Simulation summary

crystal; symmetry; system; functional; band gap in RPBE [eV]
cubic PtAg3; Pm-3m, no. 221; compare: mixture; RPBE; 0.00
monoclinic SrAg6Al4Ge2O12; C2/m, no. 12; compare: mixture; RPBE; 0.00
tetragonal LaNiC; P4_2/mmc, no. 131; compare: mixture; RPBE; 0.00